Computed values

optB88-vdW on rev-vdW-DF2 geometries predicts that an ordered monolayer of the thiol C11H24S (R-SH → RS* + ½ H2, R = undecyl) on pristine (100) facet of Cu (molecules packed at 3.94 per nm², 1 to a cell) (remark: not checked against measurements; noisy by about 0.05 eV) has a bare-substrate work function of 4.84 eV.